DFT results

Methylsilane adsorbed on dried amorphous SiO2, with strained, exposed Si and 1.4 free OH per nm² (1.45 nm² cell, gas at 10 Pa) was studied in transition-state theory on rev-vdW-DF2//r²SCAN+rVV10 (remark: not checked against measurements; one patch of a glass that a learned potential made; the slab has a lower form), where its log10 of the equilibrium fractional coverage of the molecular (non-dissociated) precursor state at 250 °C, ignoring its reactions equals -8.0. Pentakis(dimethylamido)tantalum adsorbed on a full inhibitor layer of (dimethylamino)trimethylsilane (bound by SiMe3(NMe2) → SiC5H14N* + ½ H2; 1.9 per nm²), less one molecule per cell, on clean Ru(0001) (1.57 nm² cell, gas at 10 Pa) was studied in transition-state theory on rev-vdW-DF2//r²SCAN+rVV10 (remark: not checked against measurements; with estimated vibrations), where its log10 of the equilibrium fractional coverage of the molecular (non-dissociated) precursor state at 250 °C, ignoring its reactions equals -5.4. Tricarbonyl(trimethylenemethane)ruthenium adsorbed on a full inhibitor layer of benzenethiol (bound by PhSH + NH2* → C6H5S* + NH3; 3.4 per nm²) on amorphous Si3N4 surface with 4.3 NH2 nm⁻² and 4.3 NH nm⁻² (1.16 nm² cell, gas at 10 Pa) was studied in transition-state theory on rev-vdW-DF2//r²SCAN+rVV10 (remark: not checked against measurements; one patch of a glass that a learned potential made; the slab has a lower form; with estimated vibrations), where its log10 of the equilibrium fractional coverage of the molecular (non-dissociated) precursor state at 250 °C, ignoring its reactions equals -10.4. Bis(diethylamino)silane adsorbed on a full inhibitor layer of (dimethylamino)trimethylsilane (bound by SiMe3(NMe2) → SiC5H14N* + ½ H2; 2.0 per nm²), less one molecule per cell, on clean W(110) (1.48 nm² cell, gas at 10 Pa) was studied in transition-state theory on rev-vdW-DF2//r²SCAN+rVV10 (remark: not checked against measurements; with estimated vibrations), where its log10 of the equilibrium fractional coverage of the molecular (non-dissociated) precursor state at 250 °C, ignoring its reactions equals 0.0.